- MgI2/CdPSe3 vdW heterojunction: r2SCAN+rVV10 E_bind 10.3 meV Å⁻², d_int 3.78 angstrom, interface dipole -0.0477 eV
- cubic ScPd3 (100)/rhombohedral NaHoS2 (10-14): r2SCAN+rVV10 (remark: this method failed a lab check: work of separation) work of separation 1.51 J/m²